At the DFT-r2SCAN level, trigonal SrZn2F6 (10-10) (space group P-31m) (2 F termination above Zn, from the bulk band edges) shows an ionization potential (IP) of 8.1 eV.

At the DFT-HSE06 level, tetragonal potassium tetrahydridoborate (110) (2 H termination above KB, from the bulk band edges) shows an ionization potential (IP) of 7.7 eV.

At the DFT-HSE06 level, trigonal BaZn2V2O8 (10-11) (space group P-3) (O termination above Zn, from the bulk band edges) shows an ionization potential (IP) of 7.8 eV.

According to DFT-r2SCAN, the (10-10) surface of Sr4Nb2O9 (space group P63/m) (ending in 2 Sr (out of Sr2Nb2) over 2 O, O, O, 2 Nb (out of Sr2Nb2) and 2 O, from the bulk band edges) has an ionization potential (IP) of 4.2 eV.

At the DFT-r2SCAN level, the (01-12) surface of Mg2ScCr3S8 (space group R-3m) (ending in half a plane of Mg over 2 S, from the bulk band edges) shows an ionization potential (IP) of 5.8 eV.

According to DFT-HSE06, monoclinic cesium fluorosulfonate (100) (space group P2_1/c) (F termination above O, from the bulk band edges) has an ionization potential (IP) of 8.2 eV.

According to r2SCAN+rVV10, monoclinic Tl2Hg3S4 (20-1) (space group C2/c) (Tl termination above S, Hg, Tl, HgS2 and S, from the bulk band edges) has an ionization potential (IP) of 5.7 eV.

According to r2SCAN+rVV10, hexagonal Ba3Sr3As2P4 (10-11) (space group P-62m) (a half-occupied layer of Sr termination above Ba, from the bulk band edges) has an ionization potential (IP) of 2.8 eV.

At the r2SCAN+rVV10 level, triclinic In2(C2O4)(SeO3)2·4H2O (010) (space group P-1) (H termination above O, from the bulk band edges) shows an ionization potential (IP) of 6.8 eV.

At the DFT-HSE06 level, the (010) surface of GeSe2 (space group Fdd2) (ending in half a plane of Se over Ge, from the bulk band edges) shows an ionization potential (IP) of 7.0 eV.

According to DFT-HSE06, rhombohedral Li2Ta4O11 (01-12) (space group R-3c) (a half-occupied layer of Li termination above O, from the bulk band edges) has an ionization potential (IP) of 9.4 eV.

According to DFT-HSE06, rhombohedral Ba2SrWO6 (01-12) (space group R-3) (O termination above 2 Ba, from the bulk band edges) has an ionization potential (IP) of 5.1 eV.

According to DFT-HSE06, the (100) surface of Ba4WN4Cl2 (space group P21/m) (ending in half a plane of Ba over N, from the bulk band edges) has an ionization potential (IP) of 3.3 eV.

At the DFT-HSE06 level, cubic perovskite strontium hafnium oxide (210) (a half-occupied layer of SrO termination above HfO2, from the bulk band edges) shows an ionization potential (IP) of 5.4 eV.

According to DFT-r2SCAN, the (110) surface of sulvanite Cu3VS4 (space group P-43m) (ending in half a plane of Cu over S, from the bulk band edges) has an ionization potential (IP) of 4.7 eV.

According to DFT-HSE06, monoclinic argentic oxide (001) (O termination above 2 Ag, from the bulk band edges) has an ionization potential (IP) of 6.5 eV.

At the DFT-HSE06 level, the (001) surface of InRhO3 (space group Pnma) (ending in 2 O over O, from the bulk band edges) shows an ionization potential (IP) of 5.6 eV.

At the DFT-r2SCAN level, tetragonal ordered BaHf0.125Ti0.875O3 (100) (space group I4mm) (HfTi7O16 termination above Ba8O8, from the bulk band edges) shows an ionization potential (IP) of 6.7 eV.

According to DFT-r2SCAN, orthorhombic BaPbSi2O6 (130) (space group Cmcm) (2 O (out of Si2O2) termination above O, 2 Si (out of Si2O2) and Pb, from the bulk band edges) has an ionization potential (IP) of 6.4 eV.

According to DFT-HSE06, monoclinic MgTeO4 (001) (space group P2/c) (O termination above O and MgTe, from the bulk band edges) has an ionization potential (IP) of 8.9 eV.

According to r2SCAN+rVV10, trigonal ordered Ba0.5Ca0.5AgAs (10-11) (space group P-3m1) (a half-occupied layer of Ca termination above Ag, from the bulk band edges) has an ionization potential (IP) of 2.5 eV.

At the DFT-r2SCAN level, tetragonal CsRb2SiF7 (210) (space group P4/mbm) (Rb termination above CsF (out of CsSiF), F, 2 F, Si (out of CsSiF) and 2 F, from the bulk band edges) shows an ionization potential (IP) of 5.9 eV.

At the DFT-HSE06 level, orthorhombic Rb5GeP3 (100) (space group Pnma) (Rb termination above Rb and P, from the bulk band edges) shows an ionization potential (IP) of 2.7 eV.

According to DFT-HSE06, tetragonal ordered AgGa0.5Al0.5S2 (101) (space group I-4) (S termination above Ga, from the bulk band edges) has an ionization potential (IP) of 6.8 eV.